Simulation summary

rutile (O₂Ti), vanadium-on-Ti substitution, charge -1, spin 1, about D2h symmetry, nucleus: Ti with 6 O at 1.92 to 2.02 Å, 3.54 Å from the atom with the most spin, mean of 4 alike / DD-PBE0 on HSE06 geometries (remark: hardly checked against measurements for such a metal) / isotropic HFCC of titanium-47: -0.70 MHz / axial component of the ⁴⁷Ti hyperfine tensor, (A∥ − a_iso)/2: -0.22 MHz